Calculated properties

With DD-PBE0 on HSE06 geometries, we obtain for O on N's site next to Y on Al's site in wurtzite AlN (P63mc) (charge 0, spin 1/2, about C1 symmetry, nucleus: Al with 4 N at 1.85 to 1.90 Å, 5.37 Å from the atom with the most spin) (remark: this charge is never the stable one) a quadrupole coupling constant C_Q(²⁷Al) of -2.34 MHz and a Voronoi spin population of the atom of 0.005 electrons.

With r2SCAN on HSE06 geometries, we obtain for Al-site Tc in alpha-Al₂O₃ (charge 0, spin 1, about C1 symmetry, nucleus: Al with 6 O at 1.83 to 1.98 Å, 3.27 Å from the atom with the most spin) a quadrupole coupling constant C_Q(²⁷Al) of 2.28 MHz and a Voronoi spin population of the atom of 0.004 electrons.